Simulation summary

| Crystal | Case | Functional | Remark | Solute binding energy at the most stable site relative to an interstitial site in bulk Mo, negative if bound [eV] |
|---|---|---|---|---|
| C at the Mo/SiO2 coincidence phase boundary, (110) plane of Mo against the O-terminated (0001) plane of α-quartz SiO2 | Γ = 1/1.19 atoms/nm², 17:6 interface supercell, twisted by 4.7°, SiO2 lattice strained -0.9% and -4.3% | RPBE | not checked against measurements; an idealized interface, with no sites tried inside the SiO2; the partner has distorted | -1.24 |